ZrO2 [Pnma] | r2SCAN (remark: doubtful: it includes the strain energy of another functional's geometry) | heat of formation -3.58 eV per atom [observed: ZrO2 (baddeleyite, P21/c): formation enthalpy = -1097.5 kJ/mol (298 K)]
HfSSe [P3m1, no. 156], sheet, 3 ML | LDA | harmonic mean of the directional hole effective masses 0.192 m₀
Si4C3Ge [I-42m], N substituting for C (site 1 of 2), 1 in 12 | PET-OMat-S (machine-learned potential) | substitution energy -0.44 eV
ScCu2N2I [P-6m2], (11-20) surface, 9.7 Å film | LDA | vacuum work function 4.76 eV
Hf3TaTi4Si8 [Pm], Al substituting for Si (site 8 of 8), 12.5% Al | PBEsol | cell length a 5.107 Å | length of lattice vector b 3.675 Å | lattice parameter c 13.53 Å | doped-site bond distance d_avg, averaged over the 9 nearest neighbours 2.638 Å | relative change in volume per atom 1.518 %
HfSiC2 [P3m1], (11-20) surface, 5.0 Å film | HSE03 | calculated VBM–CBM gap 0.00 eV
Sn2STe [Cm], (010) surface, 6.4 Å film | HSE06@PBE (remark: doubtful: the step to a band edge, which was taken from another method's bands, may not hold here) | electron affinity (EA) 4.01 eV
ordered Hf0.5Zr0.5O2 [Pc, no. 7], Y substituting for Zr (Y_Zr), 1 of 4 replaced | r2SCAN | cell length a 5.216 Å | length of lattice vector b 5.202 Å | lattice parameter c 5.325 Å | doped-site bond distance d_avg, averaged over the 7 nearest neighbours 2.273 Å | relative change in volume per atom 2.326 %
HfSn3S8 [Cm, no. 8], Sb substituting for Sn (Sb_Sn) (site 3 of 3), 1 of 6 replaced | PBE+D3(BJ) (remark: doubtful: it relaxed to a cell whose proportions differ from the given one's by over 8%) | total magnetic moment per cell 0.556 μB | maximum local spin moment 0.078 μB
Hf2CuAl3 [R-3m, no. 166], Si substituting for Al (Si_Al), 1 of 12 replaced | PET-MAD-S 1.6 (machine-learned potential) | substitution energy -0.03 eV
W2CoNi [Pmmm, no. 47] | LAK | density of states within about 0.4 eV of the Fermi energy 0.679 states/eV per atom
fluorite-type Al2Cu, neutral Al-on-Cu antisite (Al_Cu), calculated in a cell of 24 atoms | PBEsol | density of states within about 0.4 eV of the Fermi energy 0.277 states/eV per atom
KGaF4 [I-4m2] | PBEsol (remark: doubtful: the pseudopotential, basis or grid may have caused an error) | avg. NN distance r_NN 1.980 Å | shortest interatomic distance d_min 1.833 Å
KNaLi2Se2 [P4mm], P substituting for Se (site 1 of 2), under +1% of biaxial strain in the (001) plane, 12.5% P | RPBE+D3 | total magnetic moment per cell 1 μB | maximum local spin moment 0.245 μB
FeNiO2 [P4/mmm, no. 123] | SevenNet-l3i5 (machine-learned potential) | ΔH_mix relative to FeO (Fm-3m) and NiO (Fm-3m) 149.2 meV per atom
ordered AlTe0.5Se0.5 [R3m, no. 160], sheet, 2 ML | LDA | calculated VBM–CBM gap 1.31 eV